Calculated properties

A neutral Ge_i center in Si4GeC3 (space group P-43m, #215) (32-atom simulation cell) was studied in LAK, where its density of states within about 0.4 eV of the Fermi level equals 0.065 states/eV per atom.

A nanosheet of ScAlO3 (space group P3m1, #156) (thickness of 3 layers) was studied in PBE+D3(BJ), where its calculated band gap equals 0.0 eV.

In2GaAsSb2 (space group P3m1) was studied in PET-OMat-S (machine-learned potential), where its lowest optical phonon at the zone centre (negative if imaginary) equals 32.37 cm⁻¹.

A neutral H_i center in NbTaO5 (space group Pm, #6) (28-atom simulation cell) was studied in GGA-PBE (remark: doubtful), where its largest spin moment on one atom equals 0.378 μB.

The (100) surface of Pd2GeSi (space group Pmn21) (7.0 Å film) was studied in GGA-PBE, where its work function equals 4.5 eV.

MoNbN2 (space group P63/mmc, #194) was studied in GGA-PBE, where its lowest optical phonon at the zone centre (negative if imaginary) equals 135.3 cm⁻¹.

A neutral V_C center in CaCN2 (space group R-3m, #166) (52-atom simulation cell) was studied in PBE0, where its calculated gap between filled and empty levels equals 3.549 eV, its net spin moment of the cell equals 2 μB and its largest spin moment on one atom equals 0.354 μB.

Within GGA-PBE, a (001)-oriented W2Ta surface (space group Fmmm, #69) (20.4 Å thick film) is found to have a mean distance to the nearest neighbour of 2.742 Å, a distance between the film's outermost nuclei of 18.09 Å and a shortest distance between two atoms of 2.726 Å.

a (001)-oriented ordered Hf0.5Ti0.5Si2 surface (space group P2/c, #13) (6.3 Å thick film) was studied in GGA-PBEsol, where its density of states within about 0.2 eV of the Fermi level equals 0.436 states/eV per atom.

Within GGA-PBEsol, a neutral Sb_Ga center (site 3 of 3) in ordered Ga0.5Al0.5Sb (space group P3m1, #156) (36-atom simulation cell) (remark: doubtful) is found to have a net spin moment of the cell of 0.216 μB and a largest spin moment on one atom of 0.018 μB.

A neutral V_Al center (site 2 of 5) in ordered W0.5Mo0.5Al5 (space group P312, #149) (36 atoms per supercell, pure elements as reference) was studied in PET-OMAD-S (machine-learned potential), where its formation energy equals 1.5 eV.

Within GGA-PBE, a (101)-oriented slab of ZnPd (ca. 9 Å thick, outermost zinc exchanged for gold) is found to have a calculated band gap of 0.0 eV.

LiC (space group Immm, #71) was studied in PW91, where its calculated widest gap near the Fermi level equals 3.341 eV and its calculated gap between filled and empty levels equals 3.341 eV.

Within r²SCAN, SnGe2Te2Se (space group P1, #1) is found to have an electron effective mass of 0.21 electron masses.

The (110) surface of HgTe (space group F-43m) (9.2 Å film) was studied in HSE, where its calculated smallest direct gap equals 1.247 eV. In experiments on bulk HgTe (zincblende, F-43m), the band gap is 0.0 eV (298 K, zero-gap, direct).

Within PW91, a (0001)-oriented ordered W0.8Mo0.2 surface (space group R-3m, #166) (9.1 Å thick film) (remark: doubtful: it includes the strain energy of another functional's geometry) is found to have a surface energy of 3.5 J/m².